Computed values

Crystal, Symmetry, Method, Remark, E_f [eV per atom]
trigonal Ni8AuAgSn2, P3m1, r²SCAN, doubtful: it includes the strain energy of another functional's geometry, 0.05
monoclinic Pt4CoCu5, C2/m, BEEF-vdW, -, -0.09
tetragonal ZrPd8, I4/mmm, PET-OMat-S (machine-learned potential), -, -0.44
rhombohedral Co3GaVSe8, R3m, PBEsol, -, -0.48
tetragonal NbCo4Al3, I4/mmm, PBEsol, -, -0.53
Ba2TaPt4Si3, P-4m2, r²SCAN+SOC, -, -0.74
cubic ZrNbMnFe, F-43m, PBEsol, -, -0.15
monoclinic La2Zn3Ag5, C2, r²SCAN, -, -0.22
triclinic LiHg2TlTe4, P1, PET-OMAD-S (machine-learned potential), -, -0.27
monoclinic Y3In4Al2, C2/m, PBEsol, -, -0.51
orthorhombic MgCdSi2As4, Aem2, PBEsol, -, -0.15
tetragonal URhSn5, P4/mmm, LDA, -, -0.17
triclinic C11H15CuCl2N2O2, P1, HSE06+D3(BJ), doubtful: it includes the strain energy of another functional's geometry, -0.23
tetragonal Fr2PdF5, P4/mmm, PBEsol, -, -2.13
Na5PO4Te, P4/nmm, PBEsol, -, -1.83
cubic K2TiPoO6, Fm-3m, HSE06, -, -1.74
tetragonal ordered Nb0.75Ta0.25Co, P4/mmm, WC, doubtful: it includes the strain energy of another functional's geometry, -0.06
rhombohedral YScCO, R-3m, SCAN+rVV10, -, -2.08
tetragonal Ni5Ag2Sb, I4/mmm, LAK, doubtful: it includes the strain energy of another functional's geometry, 0.20
hexagonal PuIn2, P6/mmm, PBEsol, not the ground state; doubtful, -0.33
triclinic FeRh2Se4, P-1, PET-OMat-S (machine-learned potential), -, -0.32
tetragonal ordered Hf0.5Zr0.5B, P4/mmm, r²SCAN, -, -0.46
rhombohedral Cs6BiSbSe6, R3m, PET-OMAD-S (machine-learned potential), -, -0.92
Lu3IrO, R-3c, r²SCAN, -, -1.73